First-principles data

With DFT (r2SCAN), we obtain for PaZrAs₂ (space group P4/nmm, tetragonal) a magnetic moment of 0.00 μB/atom.
Calculations on sodium yttrium sulfide (space group C2/m, monoclinic) with DFT (r2SCAN) yield a magnetic moment of 0.00 μB/atom.
Calculations on La₃LuGe₃ (space group R3c, rhombohedral) with DFT (r2SCAN) yield a magnetic moment of 0.00 μB/atom.
With DFT (r2SCAN), we obtain for Hf₃Nb₂Os₄Pd (space group P4/mmm, tetragonal) a magnetic moment of 0.00 μB/atom.
With DFT (r2SCAN), we obtain for Mn2RuPd7Pt2 (space group Cmmm) a magnetic moment of 1.15 μB/atom.
With r2SCAN+rVV10, we obtain for Ba₂AgO₂Cl (space group P6₃/mmc, hexagonal) a magnetic moment of 0.00 μB/atom.
With r2SCAN+U, we obtain for Cd₂FeO₄ (space group C2/c, monoclinic) a magnetic moment of 0.00 μB/atom.
Calculations on iron vanadate (space group Pnc2, orthorhombic) with DFT (r2SCAN) yield a magnetic moment of 0.00 μB/atom.
Calculations on AgCd₂GaS₄ (space group I4̄, tetragonal) with HSEsol yield a magnetic moment of 0.00 μB/atom.
With r2SCAN+rVV10, we obtain for Sc₂VTe₄ (space group Cm, monoclinic) a magnetic moment of 0.00 μB/atom.
Calculations on scheelite-type LiTmF₄ with DFT (r2SCAN) (remark: 4f moments left out) yield a magnetic moment of 0.00 μB/atom.
With r2SCAN+rVV10, we obtain for Rb₄ZnBi₂ (space group C222₁, orthorhombic) a magnetic moment of 0.00 μB/atom.